Calculated properties

formula	space group	case	method	remark	defect formation energy [eV]
BaLaTe<sub>2</sub>	P6<sub>3</sub>/mmc	neutral V<sub>Te</sub> defect, 32-atom cell, from the pure elements	PET-OMAD-S (machine-learned potential)	-	3.23
Ti<sub>2</sub>ZnAl	P4/mmm	neutral V<sub>Ti</sub> defect, 32-atom cell, from the pure elements	TM	doubtful: it includes the strain energy of another functional's geometry	2.29
V<sub>2</sub>NbTa<sub>2</sub>C<sub>5</sub>	R3m	neutral v<sub>V</sub> defect (site 1 of 2), 40-atom cell, from the pure elements	PBEsol	-	5.07
Mg<sub>2</sub>Cd<sub>4</sub>SeTe<sub>5</sub>	Pmm2	neutral V<sub>Te</sub> defect (site 2 of 5), 24-atom cell, from the pure elements	LDA	doubtful: it includes the strain energy of another functional's geometry	3.13